Simulation summary

When the transition state of the first step in aqueous-phase Ge-O cleavage of the GeO<sub>2</sub> model compound Ge(OH)<sub>3</sub>-OGe(OH)<sub>3</sub> by F⁻ (1 further explicit water, etchant at 1 mol/L, associative path; at this point: Ge-F forms) is calculated with ωB97M-V/SMD//B3LYP-D4, the Ge-O Wiberg bond order (bond to the leaving group) is 0.73, the intrinsic atomic orbital charge on the central Ge is 1.76 e, the intrinsic atomic orbital charge on the leaving O is -0.94 e and the Ge-F Wiberg bond order (forming bond) is 0.14.

When an In atom (bonded to 5 O; to 6 O without the defect; 1.93 Å from the defect) at an O vacancy with one H 3.3 Å away (charge -1; as H on metal; the missing O was bonded to 3 In and 1 Zn; the metals nearest to the vacant site are In at 1.8 Å, In at 1.9 Å, In at 2.0 Å, In at 3.4 Å and In at 3.5 Å) in non-crystalline In-Zn oxide of metal composition In:Zn = 2:1 is calculated with HSE06 on r2SCAN geometries (remark: such values missed their lab check, which had only other elements; a learned potential made the glass; metals trap two of the electrons, and in HSE06 such forms are almost never as stable as charge +1), the quadrupole coupling C_Q of ¹¹⁵In is 160 MHz.

We ran ωB97M-V/SMD//B3LYP-D4 on the first transition state in the aqueous cleavage of the Ti-N bond of Ti(OH)3-NHTi(OH)3 (a cluster model of the oxidised surface of a nitride of Ti) by NH2OH (by its O) (3 further explicit waters, etchant at 1 mol/L, a path on which the metal first binds the new group; at this point: Ti-O forms and H transfer) and found that its Ti-N Wiberg bond order (bond to the leaving group) is 0.39, its intrinsic atomic orbital charge on the central Ti is 1.36 e, its intrinsic atomic orbital charge on the leaving N is -0.95 e and its Ti-O Wiberg bond order (forming bond) is 0.12.

We ran transition-state theory on r2SCAN+rVV10 on a single H adatom on Ir(100) (remark: this method missed its lab check on barriers) and found that its rate per path of hopping in the easiest direction (25 °C) is 1.3e+11 s⁻¹ and its rate per path of hopping in the easiest direction (100 °C) is 3.5e+11 s⁻¹.

When CH3NC(CH3)NCH2 adsorbed on Al/Ru-terminated RuAl(110) is calculated with rev-vdW-DF2 (remark: this method missed its lab check on binding energies), the harmonic free energy of adsorption at 10 Pa (200 °C) is -1.68 eV, the harmonic free energy of adsorption at 10 Pa (300 °C) is -1.38 eV and the harmonic free energy of adsorption at 10 Pa (400 °C) is -1.08 eV.

We ran r2SCAN+rVV10 on the reaction O-H* + TiBr4 → O-TiBr3* + HBr (first ligand exchange) on hydroxylated anatase TiO<sub>2</sub>(001) with 4.7 terminal OH/nm² (1.28 nm² cell) (remark: not checked against measurements; other bonds change too) and found that its adsorption energy before reaction (negative if bound) is -0.95 eV.

We ran rev-vdW-DF2 on an ordered monolayer of the phosphonic acid C8H19O3P (R-PO(OH)2 → RPO3H* + ½ H2, R = octyl) on clean ZrN(100) surface (3.18 molecules per nm², 1 per cell) (remark: this kind of calculation missed its lab check) and found that its monolayer thickness (from the uncoated surface's top atom to the molecules', not counting H) is 9.1 Å.

When near-interfacial O_i defect in an a-HfO<sub>2</sub>/a-Al<sub>2</sub>O<sub>3</sub> stack (0.9 Å into the amorphous Al2O3 from interface 2, bonded to 2 O at charge +2, bonded to 2 Al + 2 Hf at charge -2, Fermi level at the VBM of amorphous HfO2, against O2 molecules) is calculated with HISS (remark: one site in one model; the defect moves or rebonds away from this site; not converged with the cell's size; not checked against measurements), the formation energy (charge 0) is 1.05 eV and the formation energy (charge -2) is 5.35 eV.